DFT results

Compound & Space group & System & Method & Remark & Hole mass (harmonic mean over directions) [m_e] \\
\hline
Pb2Sn2HgS5 & Cm & +0.5% biaxial strain in the (001) plane & SCAN+rVV10 & - & 0.342 \\
CaAlF5 & Immm & on the lattice of CaCoF5 & r²SCAN & doubtful & 7.114 \\
monoclinic Se1 Sn1 Te1 Zn1 & P2$_{1}$/m & - & LDA & - & 0.445 \\
trigonal Ge1 O6 Ta1 Y1 & P312 & -1% biaxial strain in the (0001) plane & r²SCAN & doubtful & 2.280 \\